HfSTe (Pm, monoclinic), atomically thin sheet, number of layers: 2 / MVS / ionization potential 5.19 eV